{"compound": "Hf3ZrSe8", "space_group": "C2/m", "system": "-1% biaxial strain in the (100) plane", "method": "r2SCAN+D3(BJ)", "longest distance from Hf to its first shell of neighbours [Å]": 2.657, "strain normal to the (100) plane [%]": 0.444}
{"compound": "Hf2ZrNbN4", "space_group": "P2/m", "system": "-1.2% biaxial strain in the (001) plane", "method": "DFT-PBE", "longest distance from Hf to its first shell of neighbours [Å]": 2.222, "strain normal to the (001) plane [%]": 1.071}
{"compound": "HfZr3O8", "space_group": "Amm2", "system": "-0.5% biaxial strain in the (001) plane", "method": "DFT-PBE", "longest distance from Hf to its first shell of neighbours [Å]": 2.062, "strain normal to the (001) plane [%]": 0.217}
{"compound": "HfPtSi", "space_group": "Pnma", "system": "+1.2% biaxial strain in the (001) plane", "method": "DFT-PBEsol", "longest distance from Hf to its first shell of neighbours [Å]": 3.471, "strain normal to the (001) plane [%]": -0.832}
{"compound": "HfTi3Si8", "space_group": "Imm2", "method": "DFT-PBE", "longest distance from Hf to its first shell of neighbours [Å]": 2.902}
{"compound": "HfZrS4", "space_group": "P2/m", "system": "+2% biaxial strain in the (100) plane", "method": "PBE+D3(BJ)", "longest distance from Hf to its first shell of neighbours [Å]": 2.557, "strain normal to the (100) plane [%]": -0.816}
{"compound": "Hf5Zr2N7", "space_group": "C2/m", "system": "+2% biaxial strain in the (010) plane", "method": "DFT-PBE", "longest distance from Hf to its first shell of neighbours [Å]": 2.346, "strain normal to the (010) plane [%]": -1.337}
{"compound": "HfVO4", "space_group": "Pc", "system": "+1.5% biaxial strain in the (010) plane", "method": "DFT-PBEsol", "longest distance from Hf to its first shell of neighbours [Å]": 2.292, "strain normal to the (010) plane [%]": -1.669}
{"compound": "HfTi2", "space_group": "C2/m", "system": "+1.2% uniaxial strain along [001]", "method": "DFT-PBE", "longest distance from Hf to its first shell of neighbours [Å]": 3.133, "mean transverse strain [%]": -0.377}
{"compound": "Hf3TiVN5", "space_group": "Imm2", "system": "+1% uniaxial strain along [010]", "method": "DFT-PBE", "remark": "doubtful", "longest distance from Hf to its first shell of neighbours [Å]": 2.260, "mean transverse strain [%]": -0.194}
{"compound": "Hf2SnGeO8", "space_group": "Immm", "system": "+1% biaxial strain in the (100) plane", "method": "DFT-r2SCAN", "longest distance from Hf to its first shell of neighbours [Å]": 2.120, "strain normal to the (100) plane [%]": -0.598}
{"compound": "HfTiNb2N4", "space_group": "P2/m", "system": "-1.5% biaxial strain in the (001) plane", "method": "DFT-r2SCAN", "longest distance from Hf to its first shell of neighbours [Å]": 2.169, "strain normal to the (001) plane [%]": 1.432}
{"compound": "α-HfNBr", "system": "at 6 GPa", "method": "PBE+D3(BJ)", "longest distance from Hf to its first shell of neighbours [Å]": 2.115, "change in volume [%]": -10.93}
{"compound": "HfTiGe2", "space_group": "Cmmm", "system": "+0.75% biaxial strain in the (100) plane", "method": "DFT-PBEsol", "longest distance from Hf to its first shell of neighbours [Å]": 3.105, "strain normal to the (100) plane [%]": -0.643}
{"compound": "HfTa3Si4", "space_group": "Pmmm", "system": "at 5 GPa", "method": "DFT-PBEsol", "longest distance from Hf to its first shell of neighbours [Å]": 2.968, "change in volume [%]": -2.722}
{"compound": "Co4HfZrSi4", "space_group": "C2/m", "system": "-1.6% biaxial strain in the (001) plane", "method": "DFT-PBEsol", "longest distance from Hf to its first shell of neighbours [Å]": 3.054, "strain normal to the (001) plane [%]": 1.310}